Calculated properties

## orthorhombic MgCdZn$_2$O$_4$ [Pmm2, no. 25], biaxially strained by -1% in the (100) plane
HSE06@PBE results
theoretical E$_g$^dir: 2.455 eV

## LiCdF3 [Pm-3m]
PBE0 results
theoretical E$_g$^dir: 7.228 eV